DFT results

amorphous SiO₂ film surface with an areal OH density of 4.1/nm², reaction O-[C3H9Si]* + GaMe3 → O-GaMe2* + [C3H9Si]Me (GaMe3 = trimethylgallium) at a full inhibitor layer of (dimethylamino)trimethylsilane (bound by SiMe3(NMe2) + H* → SiC3H9* + C2H7N; 2.8 per nm²), lateral cell area 1.45 nm², under 10 Pa of gas / transition-state theory on HSE06-D3(BJ)//r2SCAN+rVV10 (remark: not checked against measurements; one patch of a glass that a learned potential made; the slab has a lower form; with estimated vibrations) / log10 of the net rate per site in s⁻¹, ignoring competing reactions (150 °C) -24.5 / log10 of the net rate per site in s⁻¹, ignoring competing reactions (250 °C) -20.4 / log10 of the net rate per site in s⁻¹, ignoring competing reactions (350 °C) -17.6
amorphous HfO₂ film surface with an areal OH density of 6.7/nm², reaction [C6H6N]* + Hf(OiPr)4 → OiPr* + [C6H6N]Hf(OiPr)3 (Hf(OiPr)4 = tetraisopropoxohafnium) at a full inhibitor layer of aniline (bound by aniline + OH* → C6H6N* + H2O; 4.2 per nm²), 1.19 nm² surface unit cell / ωB97M-V//r2SCAN+rVV10 (remark: not checked against measurements; crowded by its periodic images; from a constrained structure, not a true saddle; one patch of a glass that a learned potential made) / activation barrier (from the adsorbed state) 1.33 eV
bare W(110) surface, reaction HfCp(NMe2)3 → Hf(C5H5)(NMe2)2* + NMe2* (HfCp(NMe2)3 = (cyclopentadienyl)tris(dimethylamido)hafnium) at a full inhibitor layer of butyltrihydroxysilane (bound by Si(nBu)(OH)3 → SiC4H11O3* + ½ H2; 5.4 per nm²), lateral cell area 1.48 nm², under 10 Pa of gas / transition-state theory on rev-vdW-DF2//r2SCAN+rVV10 (remark: not checked against measurements; a surface atom is drawn up, over an unknown barrier; from a constrained structure, not a true saddle; the final products' energy is unknown; with estimated vibrations) / log10 of the net rate per site in s⁻¹, ignoring competing reactions (150 °C) -129.2 / log10 of the net rate per site in s⁻¹, ignoring competing reactions (250 °C) -105.9 / log10 of the net rate per site in s⁻¹, ignoring competing reactions (350 °C) -90.0
bare TiN(100), reaction RuCpEt(CO)2 → Ru(C5H5)Et(CO)* + CO* (RuCpEt(CO)2 = dicarbonyl(cyclopentadienyl)(ethyl)ruthenium) at a full inhibitor layer of acetic acid (bound by AcOH → C2H3O2* + ½ H2; 5.6 per nm²), less one molecule per cell,, 1.78 nm² cell / rev-vdW-DF2//r2SCAN+rVV10 (remark: not checked against measurements) / transition-state energy (relative to the separated reactants) 0.92 eV / activation barrier (from the adsorbed state) 1.95 eV / shift of the transition-state energy by the inhibitor (inhibited less uninhibited surface, each at its best site) 1.11 eV / reaction energy (from the separated reactants to the adsorbed products) 0.71 eV
bare Cu(111) surface, reaction Ru(acac)3 → Ru(acac)2* + acac* (Ru(acac)3 = tris(acetylacetonato)ruthenium), lateral cell area 1.48 nm², under 10 Pa of gas / transition-state theory on optB88-vdW//r2SCAN+rVV10 (remark: r2SCAN+rVV10 missed its lab check on sticking probabilities; a lower, reacted state exists; the saddle may be that of another motion) / Arrhenius activation energy of the reaction from the adsorbed state (250 °C) 0.41 eV / log10 of the rate constant of the reaction from the adsorbed state in s⁻¹ (250 °C) 8.7 / log10 of the reverse rate constant in s⁻¹ (250 °C) 3.3 / log10 of the forward rate per site in s⁻¹, ignoring the reverse reaction (250 °C) -1.1
0.25 ML O(hcp)/Ru(0001) in the (2×2) phase, reaction MoO2Cl2 → MoO2Cl* + Cl* at a full inhibitor layer of (dimethylamino)trimethylsilane (bound by SiMe3(NMe2) → SiC3H9* + C2H6N*; 1.1 per nm²), lateral cell area 1.76 nm², under 10 Pa of gas / transition-state theory on rev-vdW-DF2//r2SCAN+rVV10 (remark: not checked against measurements; an upper limit; its electronic state is in doubt; with estimated vibrations) / log10 of the net rate per site in s⁻¹, ignoring competing reactions (250 °C) 4.2 / log10 of the net rate per site in s⁻¹, ignoring competing reactions (400 °C) 3.7 / log10 of the net rate per site in s⁻¹, ignoring competing reactions (550 °C) 0.8